We ran r2SCAN meta-GGA on P substituting for Al at the Σ5 (210)[001] symmetric tilt grain boundary in CsCl-type RuAl (0.84 solute atoms per nm²) (remark: not checked against measurements) and found that its E_seg (best site, relative to the matching site in bulk RuAl, negative if bound) is -0.84 eV.